OFR2 run on Hf3Zr5C4S2O2 (Pm) (remark: doubtful: it includes the strain energy of another functional's geometry) finished: ΔEf = -1.67 eV atom⁻¹
HSEsol run on GaInSb2 (110) surface (Pmn21, No. 31), 8.7 Å film finished: calculated minimum direct band gap = 1.081 eV; vs experiment: bulk Ga0.5In0.5Sb (alloy, F-43m): band gap = 0.43 eV
PBEsol run on ErPd2Si2 (I4/mmm), (100) surface, 4.1 Å film finished: E_vac − EF = 4.32 eV
PBEsol run on BaWN3 (C2/m), (110) surface, 14.9 Å film finished: calculated minimum direct band gap = 1.177 eV
PBEsol run on GaPt6Ta (P4/mmm, No. 123), neutral tantalum antisite on the gallium site (Ta_Ga), 32-atom cell finished: DOS near EF (about ±0.4 eV) = 0.499 states/eV per atom
r2SCAN run on Al5Cu2GaLa2 (Amm2, No. 38) finished: bulk modulus B0 = 87 GPa
HISS+SOC run on AgS2Ta (10-10) surface (P63/mmc, No. 194), 11.4 Å film finished: E_vac − EF = 4.51 eV
LDA run on AlGaP2Se4Te4 (P1, No. 1) (remark: doubtful: it relaxed to a cell whose proportions differ from the given one's by over 8%) finished: conduction-band effective mass = 0.58 mₑ
MACE-MPA-0 (machine-learned potential) run on CoFe7Mn2 (P1, No. 1) finished: ΔEf = 0.04 eV atom⁻¹
SCAN0 run on BaI6SrTl2 (R3, No. 146), neutral barium antisite on the thallium site (Ba_Tl) (site 2 of 2), 30-atom cell finished: calculated width of the largest electronic gap close to EF = 3.317 eV, calculated E_gap (HOMO-LUMO) = 1.782 eV, total spin magnetic moment of the cell = 1 μ_B, maximum site-projected spin moment = 0.167 μ_B
HSE12+SOC run on Br2ClInSr (P21/m, No. 11) finished: calculated electronic band gap = 3.97 eV
r2SCAN+SOC run on Ca2PdCuP2 (P-6m2), Mg substituting for Ca, 1 in 18 (remark: doubtful: it includes the strain energy of another functional's geometry) finished: substitution energy = 1.81 eV